Simulation summary

According to PBE0-D3(BJ)//ωB97X-D3(BJ), the reactant complex of the gas-phase reaction Hf(CH3O)3Cp + HOSiH2OSiH2OH → Hf(OSiH2OSiH2OH)(CH3O)2Cp + CH3OH (singlet; path: direct proton transfer from the second OH; second reactant: a molecular model of a pair of neighbouring silanols; surface modeled: silica) (remark: not checked against measurements) has a H(298 K) − ΣH(free reactants, 298 K) of -64.7 kJ/mol. At the PW6B95-D3(BJ)//ωB97X-D3(BJ) level, the reactant complex of the gas-phase protolysis WH2Cp2 + HCl → WH2CpCl + CpH (2S+1 = 1) (remark: not checked against measurements) shows a H(298 K) − ΣH(free reactants, 298 K) of -33.6 kJ/mol. According to PW6B95-D3(BJ)//ωB97X-D3(BJ), an intermediate in the insertion reaction RhCl3 + SiH2 → Rh(SiH2Cl)Cl2 in the gas phase (on the singlet surface, new bonds made with the old ones still present) (remark: not checked against measurements; a ground state's spin is unsure) has a H(298 K) − ΣH(free reactants, 298 K) of -408.4 kJ/mol. According to PW6B95-D3(BJ)//ωB97X-D3(BJ), the reactant complex of the gas-phase abstraction Rh(acac)(cod) + OH → Rh(cyclo[CH2CH2CHCHCH2CHCHCH])(acac) + H2O (doublet; acac: acetylacetonate, cod: 1,5-cyclooctadiene) (remark: not checked against measurements) has a H(298 K) − ΣH(free reactants, 298 K) of -129.5 kJ/mol.